Computed values

According to a mean-field microkinetic model on optB88-vdW//rev-vdW-DF2 (worse than guessing on published processes), thermal ALD of HfN on Hf/N-terminated HfN(100) using HfF4, NH3 and H2 in sequence (doses: 10 Pa for 2 s then 100 Pa for 10 s then 100 Pa for 10 s, with 5 s purges) (remark: this model missed its lab check; the model lacks some of a nitride's states, so a lack of growth may be false; no growth of HfN; that may be false, as this functional puts deposition too far uphill) has a net Hf growth per cycle at 400 °C of 0.00 atoms/nm² and a net N growth per cycle at 400 °C of 0.00 atoms/nm².

At the level of a mean-field microkinetic model on optB88-vdW//rev-vdW-DF2 (worse than guessing on published processes), thermal HfSi ALD on Si-terminated HfSi(210) (b < c < a) using a HfI4/SiH2Cl2 pulse sequence (doses: 10 Pa for 2 s then 100 Pa for 10 s, with 5 s purges) (remark: this model missed its lab check; some by-products' volatility is assumed; no growth of HfSi; that may be false, as this functional puts deposition too far uphill) shows a net Hf growth per cycle at 400 °C of 0.00 atoms/nm² and a net Si growth per cycle at 400 °C of 0.00 atoms/nm².